Q: What does HSE give for Hg2As3P (Pc)?
A: The calculated band gap is 1.07 eV.

Q: What does HSE06+D3 give for GaSBr (Pmn21, No. 31)?
A: The calculated band gap is 3.37 eV.

Task: estimate the rev-vdW-DF2 result for ZnAs2Cl2 (P-3m1).
Answer: calculated band gap 0.72 eV

Q: What does HSE give for NaCu3TiSe4 (P-43m, No. 215)?
A: The calculated band gap is 2.40 eV.